r2SCAN+rVV10 run on AuMgZn (space group Cmcm) finished: net magnetic moment μ = 0.0 μB per atom
r²SCAN run on GaLuO4Zn (space group C2/m) finished: net magnetic moment μ = 0.0 μB per atom
r²SCAN run on Li16Tl15Zn16AuS32 (space group P1) finished: net magnetic moment μ = 0.0 μB per atom
r²SCAN run on L12 TiIr3 (space group Pm-3m) finished: net magnetic moment μ = 0.0 μB per atom
r²SCAN run on Ru3Pd (space group Fm-3m) finished: net magnetic moment μ = 0.6 μB per atom
r²SCAN run on AuN40Si29 (space group Pm) finished: net magnetic moment μ = 0.0 μB per atom
r²SCAN run on CuHoO8W2 (space group P2/c) (remark: 4f moments left out) finished: net magnetic moment μ = 0.0 μB per atom
r²SCAN run on NbIr5 (space group Cmmm) finished: net magnetic moment μ = 0.0 μB per atom